SiGe (F-43m) at a substitutional Ga doping level of 7.3×10²⁰ cm⁻³ (Ge-site dopant fraction x = 3.12%), ordered alloy, periodically repeated neutral dopants, lattice constants fixed at the undoped r2SCAN values by DFT-r2SCAN (remark: the same calculation in HSE06 missed its lab check) → change in conductivity effective mass on including SOC (pristine host, rigid-band model, same hole density) 8 %
bromine-doped SnO₂ (space group P42/mnm) with 2.08% of the oxygen substituted (1.1×10²¹ dopant atoms/cm³), periodic array of neutral dopants, at the undoped r2SCAN lattice, site symmetry m by DFT-r2SCAN (remark: the same calculation in HSE06 missed its lab check; another form is close in energy, and other methods may prefer it) → spin-orbit-induced relative change in m*_opt of the undoped host at equivalent rigid-band electron doping 0.0 %
InP (F-43m) at a substitutional Si doping level of 3.1×10²⁰ cm⁻³ (P-site dopant fraction x = 1.56%), ordered neutral dopants, lattice constants fixed at pristine r2SCAN+rVV10 values by DFT-r2SCAN (remark: the same calculation in HSE06 missed its lab check) → change in conductivity effective mass on including SOC (pristine host, rigid-band model, same hole density) 14 %
heavily tellurium-doped 3C-SiC (F-43m, doping concentration 3.0×10²¹ cm⁻³, 6.25% C-site substitution), periodically repeated neutral dopants, lattice constants fixed at the undoped r2SCAN values by DFT-r2SCAN (remark: the same calculation in HSE06 missed its lab check) → spin-orbit-induced relative change in m*_opt of the undoped host at equivalent rigid-band electron doping 0.0 %
InP (F-43m) with 6.25% of the P atoms replaced by Ge (1.2×10²¹ cm⁻³), ordered neutral dopants, lattice constants fixed at pristine r2SCAN+rVV10 values by DFT-r2SCAN (remark: the same calculation in HSE06 missed its lab check) → change in conductivity effective mass on including SOC (pristine host, rigid-band model, same hole density) 4 %
GaAs (F-43m) at a substitutional Ge doping level of 6.9×10²⁰ cm⁻³ (As-site dopant fraction x = 3.12%), periodically repeated neutral dopants, lattice constants fixed at the undoped r2SCAN values by DFT-r2SCAN (remark: the same calculation in HSE06 missed its lab check) → change in conductivity effective mass on including SOC (pristine host, rigid-band model, same hole density) 23 %
B-substituted 3C-SiC (F-43m, 0.926% of the Si sublattice, dopant concentration 4.5×10²⁰ cm⁻³), periodically repeated neutral dopants, lattice constants fixed at the undoped r2SCAN values by DFT-r2SCAN (remark: the same calculation in HSE06 missed its lab check) → change in conductivity effective mass on including SOC (pristine host, rigid-band model, same hole density) 2 %
Sb-doped Si₃Ge (P-4m2, 2.08% of Si sites substituted, 7.5×10²⁰ cm⁻³), ordered alloy, periodic array of neutral dopants, site beside 2 Si and 2 Ge, at the undoped r2SCAN lattice, site symmetry mm2 by DFT-r2SCAN (remark: the same calculation in HSE06 missed its lab check; another form is close in energy, and other methods may prefer it) → spin-orbit-induced relative change in m*_opt of the undoped host at equivalent rigid-band electron doping 0.0 %
heavily phosphorus-doped 3C-SiC (F-43m, doping concentration 1.5×10²¹ cm⁻³, 3.12% Si-site substitution), periodically repeated neutral dopants, lattice constants fixed at the undoped r2SCAN values by DFT-r2SCAN (remark: the same calculation in HSE06 missed its lab check) → spin-orbit-induced relative change in m*_opt of the undoped host at equivalent rigid-band electron doping 0.0 %
4H-SiC (P63mc) with Al on 2.08% of the Si sites (1.0×10²¹ cm⁻³), periodic array of neutral dopants, site beside 4 C (hexagonal), at the undoped r2SCAN lattice, site symmetry 3m by DFT-r2SCAN (remark: the same calculation in HSE06 missed its lab check; another form is close in energy, and other methods may prefer it) → change in conductivity effective mass on including SOC (pristine host, rigid-band model, same hole density) 0.0 %
β-Ga₂O₃ (C2/m) with 8.33% Sn occupancy of the Ga sublattice (N_Sn = 3.2×10²¹ cm⁻³), periodic array of neutral dopants, site beside 6 O, at the undoped r2SCAN lattice, site symmetry m by DFT-r2SCAN (remark: the same calculation in HSE06 missed its lab check) → spin-orbit-induced relative change in m*_opt of the undoped host at equivalent rigid-band electron doping 0.0 %
0.781 at.% Te-substituted Si (Fd-3m, impurity density 3.9×10²⁰ cm⁻³), periodically repeated neutral dopants, lattice constants fixed at the undoped r2SCAN values by DFT-r2SCAN (remark: the same calculation in HSE06 missed its lab check) → spin-orbit-induced relative change in m*_opt of the undoped host at equivalent rigid-band electron doping 0.0 %
B-doped Si₃Ge (P-4m2, 1.56% of Ge sites substituted, 1.9×10²⁰ cm⁻³), ordered alloy, periodically repeated neutral dopants, lattice constants fixed at the undoped r2SCAN values by DFT-r2SCAN (remark: the same calculation in HSE06 missed its lab check) → change in conductivity effective mass on including SOC (pristine host, rigid-band model, same hole density) 13 %
Te-doped Ge (Fd-3m, 3.12 at.% substitutional Te, 1.4×10²¹ cm⁻³), periodic array of neutral dopants, at the undoped r2SCAN lattice, conduction band edge taken at L by DFT-r2SCAN (remark: the same calculation in HSE06 missed its lab check) → spin-orbit-induced relative change in m*_opt of the undoped host at equivalent rigid-band electron doping 0.0 %
heavily aluminum-doped 3C-SiC (F-43m, doping concentration 1.8×10²¹ cm⁻³, 3.7% Si-site substitution), periodically repeated neutral dopants, lattice constants fixed at the undoped r2SCAN values by DFT-r2SCAN (remark: the same calculation in HSE06 missed its lab check) → change in conductivity effective mass on including SOC (pristine host, rigid-band model, same hole density) 0.0 %
In-substituted 4H-SiC (P63mc, 2.08% of Si atoms replaced, dopant density 1.0×10²¹ cm⁻³), periodic array of neutral dopants, site beside 4 C (hexagonal), at the undoped r2SCAN lattice, site symmetry 3m by DFT-r2SCAN (remark: the same calculation in HSE06 missed its lab check; another form is close in energy, and other methods may prefer it) → change in conductivity effective mass on including SOC (pristine host, rigid-band model, same hole density) 0.0 %
SiGe (F-43m) with 6.25% of the Ge atoms replaced by Ga (1.5×10²¹ cm⁻³), ordered alloy, periodically repeated neutral dopants, lattice constants fixed at the undoped r2SCAN values by DFT-r2SCAN (remark: the same calculation in HSE06 missed its lab check) → change in conductivity effective mass on including SOC (pristine host, rigid-band model, same hole density) 5 %
InP (F-43m) at a substitutional Te doping level of 7.3×10²⁰ cm⁻³ (P-site dopant fraction x = 3.7%), ordered neutral dopants, lattice constants fixed at pristine r2SCAN+rVV10 values by DFT-r2SCAN (remark: the same calculation in HSE06 missed its lab check) → spin-orbit-induced relative change in m*_opt of the undoped host at equivalent rigid-band electron doping 1 %
GaN in the P63mc structure containing 6.1×10²⁰ selenium impurities per cubic centimeter on 1.39% of the nitrogen lattice positions, periodically repeated neutral dopants, lattice constants fixed at the undoped r2SCAN values by DFT-r2SCAN (remark: the same calculation in HSE06 missed its lab check) → spin-orbit-induced relative change in m*_opt of the undoped host at equivalent rigid-band electron doping 0.0 %
GaAs (F-43m) at a substitutional Se doping level of 3.4×10²⁰ cm⁻³ (As-site dopant fraction x = 1.56%), periodically repeated neutral dopants, lattice constants fixed at the undoped r2SCAN values by DFT-r2SCAN (remark: the same calculation in HSE06 missed its lab check) → spin-orbit-induced relative change in m*_opt of the undoped host at equivalent rigid-band electron doping 1 %
bulk ZnO (P63mc) in which hafnium occupies 2.78% of the zinc positions (impurity density 1.2×10²¹ cm⁻³), periodically repeated neutral dopants, lattice constants fixed at the undoped r2SCAN values by DFT-r2SCAN (remark: the same calculation in HSE06 missed its lab check) → spin-orbit-induced relative change in m*_opt of the undoped host at equivalent rigid-band electron doping 0.0 %
1.5×10²¹ cm⁻³ Te-doped Si₃Ge (P-4m2 host, Si-site dopant fraction 4.17%), ordered alloy, periodic array of neutral dopants, site beside 2 Si and 2 Ge, at the undoped r2SCAN lattice, site symmetry mm2 by DFT-r2SCAN (remark: the same calculation in HSE06 missed its lab check; another form is close in energy, and other methods may prefer it) → spin-orbit-induced relative change in m*_opt of the undoped host at equivalent rigid-band electron doping 0.0 %
SiGe (F-43m) with 6.25% of the Ge atoms replaced by B (1.5×10²¹ cm⁻³), ordered alloy, periodically repeated neutral dopants, lattice constants fixed at the undoped r2SCAN values by DFT-r2SCAN (remark: the same calculation in HSE06 missed its lab check) → change in conductivity effective mass on including SOC (pristine host, rigid-band model, same hole density) 5 %
GaN in the P63mc structure containing 9.2×10²⁰ tin impurities per cubic centimeter on 2.08% of the gallium lattice positions, periodically repeated neutral dopants, lattice constants fixed at the undoped r2SCAN values by DFT-r2SCAN (remark: the same calculation in HSE06 missed its lab check) → spin-orbit-induced relative change in m*_opt of the undoped host at equivalent rigid-band electron doping 0.0 %
InP (F-43m) at a substitutional Ge doping level of 7.3×10²⁰ cm⁻³ (P-site dopant fraction x = 3.7%), ordered neutral dopants, lattice constants fixed at pristine r2SCAN+rVV10 values by DFT-r2SCAN (remark: the same calculation in HSE06 missed its lab check) → change in conductivity effective mass on including SOC (pristine host, rigid-band model, same hole density) 7 %
GaAs (F-43m) at a substitutional Te doping level of 6.9×10²⁰ cm⁻³ (As-site dopant fraction x = 3.12%), periodically repeated neutral dopants, lattice constants fixed at the undoped r2SCAN values by DFT-r2SCAN (remark: the same calculation in HSE06 missed its lab check) → spin-orbit-induced relative change in m*_opt of the undoped host at equivalent rigid-band electron doping 0.0 %
bulk ZnO (P63mc) in which silicon occupies 2.78% of the zinc positions (impurity density 1.2×10²¹ cm⁻³), periodically repeated neutral dopants, lattice constants fixed at the undoped r2SCAN values by DFT-r2SCAN (remark: the same calculation in HSE06 missed its lab check) → spin-orbit-induced relative change in m*_opt of the undoped host at equivalent rigid-band electron doping 0.0 %
Nb-substituted 2H-WS₂ (P63/mmc, 2% of W replaced, N_Nb = 3.7×10²⁰ cm⁻³), undoped r2SCAN+rVV10 cell shape and volume, layered bulk with periodically placed neutral dopants by r2SCAN on r2SCAN+rVV10 geometries (remark: the same calculation in HSE06 missed its lab check) → change in conductivity effective mass on including SOC (pristine host, rigid-band model, same hole density) 0.0 %
SnO2 (P42/mnm) with Mo on 4.17% of the Sn sites (1.1×10²¹ cm⁻³), periodic array of neutral dopants, at the undoped r2SCAN lattice by DFT-r2SCAN (remark: the same calculation in HSE06 missed its lab check; dopant states pin the Fermi level, so the carrier count is an estimate) → spin-orbit-induced relative change in m*_opt of the undoped host at equivalent rigid-band electron doping 0.0 %
InAs (F-43m) with 6.25% of the In atoms replaced by Ge (1.1×10²¹ cm⁻³), ordered neutral dopants, lattice constants fixed at pristine r2SCAN+rVV10 values by DFT-r2SCAN (remark: the same calculation in HSE06 missed its lab check) → spin-orbit-induced relative change in m*_opt of the undoped host at equivalent rigid-band electron doping 0.0 %
3C-SiC (F-43m) with N on 6.25% of the C sites (3.0×10²¹ cm⁻³), periodic array of neutral dopants, at the undoped r2SCAN lattice by DFT-r2SCAN (remark: the same calculation in HSE06 missed its lab check) → spin-orbit-induced relative change in m*_opt of the undoped host at equivalent rigid-band electron doping 0.0 %
InAs (F-43m) at a substitutional Se doping level of 6.6×10²⁰ cm⁻³ (As-site dopant fraction x = 3.7%), ordered neutral dopants, lattice constants fixed at pristine r2SCAN+rVV10 values by DFT-r2SCAN (remark: the same calculation in HSE06 missed its lab check) → spin-orbit-induced relative change in m*_opt of the undoped host at equivalent rigid-band electron doping 0.0 %